crystal, space group, functional, result
MnCs3H6, "Fm-3m, cubic", r2SCAN, imaginary part of the dielectric constant due to interband transitions at 0.5 eV 11; imaginary part of the dielectric constant due to interband transitions at 0.75 eV 0.99; imaginary part of the dielectric constant due to interband transitions at 1 eV 0.00; imaginary part of the dielectric constant due to interband transitions at 1.25 eV 0.01; imaginary part of the dielectric constant due to interband transitions at 1.5 eV 0.11; imaginary part of the dielectric constant due to interband transitions at 2 eV 0.38
Ga4Ir2ScY, "Amm2, orthorhombic", r2SCAN, imaginary part of the dielectric constant due to interband transitions at 0.5 eV 39; imaginary part of the dielectric constant due to interband transitions at 0.75 eV 34; imaginary part of the dielectric constant due to interband transitions at 1 eV 28; imaginary part of the dielectric constant due to interband transitions at 1.25 eV 24; imaginary part of the dielectric constant due to interband transitions at 1.5 eV 17; imaginary part of the dielectric constant due to interband transitions at 2 eV 16
C14 Os2Tb, -, r2SCAN, imaginary part of the dielectric constant due to interband transitions at 0.5 eV 73; imaginary part of the dielectric constant due to interband transitions at 0.75 eV 61; imaginary part of the dielectric constant due to interband transitions at 1 eV 49; imaginary part of the dielectric constant due to interband transitions at 1.25 eV 36; imaginary part of the dielectric constant due to interband transitions at 1.5 eV 38; imaginary part of the dielectric constant due to interband transitions at 2 eV 36
LuPtSn, P-62m, r2SCAN, imaginary part of the dielectric constant due to interband transitions at 0.5 eV 8.5; imaginary part of the dielectric constant due to interband transitions at 0.75 eV 8.3; imaginary part of the dielectric constant due to interband transitions at 1 eV 13; imaginary part of the dielectric constant due to interband transitions at 1.25 eV 22; imaginary part of the dielectric constant due to interband transitions at 1.5 eV 33; imaginary part of the dielectric constant due to interband transitions at 2 eV 21
PtGeTe, "Pmn2_1, orthorhombic", r2SCAN, imaginary part of the dielectric constant due to interband transitions at 3 eV 24; imaginary part of the dielectric constant due to interband transitions at 5 eV 9.5
Rh9TaSc2, "P4/mmm, tetragonal", r2SCAN, imaginary part of the dielectric constant due to interband transitions at 0.5 eV 55; imaginary part of the dielectric constant due to interband transitions at 0.75 eV 43; imaginary part of the dielectric constant due to interband transitions at 1 eV 66; imaginary part of the dielectric constant due to interband transitions at 1.25 eV 64; imaginary part of the dielectric constant due to interband transitions at 1.5 eV 44; imaginary part of the dielectric constant due to interband transitions at 2 eV 23
Ti2AsSe6, C2/m, r²SCAN+rVV10, imaginary part of the dielectric constant due to interband transitions at 3 eV 7.0; imaginary part of the dielectric constant due to interband transitions at 5 eV 11
Ti2Ge, "P6_3/mmc, hexagonal", r2SCAN, imaginary part of the dielectric constant due to interband transitions at 0.5 eV 86; imaginary part of the dielectric constant due to interband transitions at 0.75 eV 64; imaginary part of the dielectric constant due to interband transitions at 1 eV 44; imaginary part of the dielectric constant due to interband transitions at 1.25 eV 33; imaginary part of the dielectric constant due to interband transitions at 1.5 eV 29; imaginary part of the dielectric constant due to interband transitions at 2 eV 19
Zn2CuY2, "C2/m, monoclinic", r2SCAN, imaginary part of the dielectric constant due to interband transitions at 3 eV 7.1; imaginary part of the dielectric constant due to interband transitions at 5 eV 4.9
ordered Y3AsTe1.5Se0.5, "C2/m, monoclinic", r²SCAN+rVV10, imaginary part of the dielectric constant due to interband transitions at 0.5 eV 45; imaginary part of the dielectric constant due to interband transitions at 0.75 eV 9.7; imaginary part of the dielectric constant due to interband transitions at 1 eV 4.1; imaginary part of the dielectric constant due to interband transitions at 1.25 eV 7.9; imaginary part of the dielectric constant due to interband transitions at 1.5 eV 10; imaginary part of the dielectric constant due to interband transitions at 2 eV 3.9
Ta2ScSr3O9, "P-3m1, trigonal", r2SCAN, imaginary part of the dielectric constant due to interband transitions at 0.5 eV 0.40; imaginary part of the dielectric constant due to interband transitions at 0.75 eV 0.09; imaginary part of the dielectric constant due to interband transitions at 1 eV 0.04; imaginary part of the dielectric constant due to interband transitions at 1.25 eV 0.15; imaginary part of the dielectric constant due to interband transitions at 1.5 eV 0.43; imaginary part of the dielectric constant due to interband transitions at 2 eV 0.50
InTi5, "P-62m, hexagonal", r2SCAN, imaginary part of the dielectric constant due to interband transitions at 3 eV 15; imaginary part of the dielectric constant due to interband transitions at 5 eV 5.4